Q: What does DFT (r2SCAN) give for HfAsTe (No. 71)?
A: The formation energy is -0.90 eV per atom.

Task: estimate the Meep, on r²SCAN result for MnNi7 intermetallic (No. 225).
Answer: contrast of the mask's dense lines 93.2 % and mask's difference in best focus between two pitches 14.1 nm